[rev-vdW-DF2] trigonal HfMn₃Zn₈ (space group P3m1, No. 156): net magnetic moment μ = 0.73 μB/atom